Computed values

[HSE06] BaTeF6 [C2/m] (remark: doubtful): transverse speed of sound in a polycrystal = 2.086 km/s, elastic Debye temperature = 237.0 K
[PBEsol] Ga3Al2AsP4 [Imm2]: transverse speed of sound in a polycrystal = 3.601 km/s, elastic Debye temperature = 433.6 K, hole mass (harmonic mean over directions) = 0.249 m_e
[PBEsol] In3Al3P2As4 [P3m1]: transverse speed of sound in a polycrystal = 2.741 km/s, elastic Debye temperature = 313.2 K
[r2SCAN] ordered Sn0.25Si0.75 [P2/m]: transverse speed of sound in a polycrystal = 3.791 km/s, elastic Debye temperature = 436.6 K
[PBEsol] ordered Ga0.2Al0.8N [R3m]: transverse speed of sound in a polycrystal = 5.473 km/s, elastic Debye temperature = 822.5 K
[PET-OMAD-S (machine-learned potential)] Hg2Sn2BiAs3 [C2]: transverse speed of sound in a polycrystal = 1.367 km/s, elastic Debye temperature = 147.4 K
[PBEsol] MgSnPAs [Cc]: transverse speed of sound in a polycrystal = 2.440 km/s, elastic Debye temperature = 273.9 K
[PBEsol] Zn2Cd3SeS4 [Cm]: transverse speed of sound in a polycrystal = 2.133 km/s, elastic Debye temperature = 251.0 K
[PBEsol] ordered MgTe0.25S0.75 [P-43m]: transverse speed of sound in a polycrystal = 2.433 km/s, elastic Debye temperature = 279.1 K
[PBEsol] Mg2CdZnO4 [Amm2]: transverse speed of sound in a polycrystal = 2.692 km/s, elastic Debye temperature = 385.7 K
[PBEsol] B3AlP3As [Pmm2]: transverse speed of sound in a polycrystal = 4.998 km/s, elastic Debye temperature = 684.8 K
[MACE-MPA-0 (machine-learned potential)] BeZn3Te2S2 [C2]: transverse speed of sound in a polycrystal = 2.500 km/s, elastic Debye temperature = 292.0 K
[HSE03] LuTaS4 [P2/c]: transverse speed of sound in a polycrystal = 2.266 km/s, elastic Debye temperature = 273.0 K
[PBEsol] Cd3AlGa2Sb3Te3 [Cm]: transverse speed of sound in a polycrystal = 1.960 km/s, elastic Debye temperature = 206.9 K
[PBEsol] Ge3STe2 [Cm]: transverse speed of sound in a polycrystal = 2.270 km/s, elastic Debye temperature = 259.6 K
[PBEsol] CdZn2HgSeTe3 [Cm]: transverse speed of sound in a polycrystal = 1.700 km/s, elastic Debye temperature = 183.7 K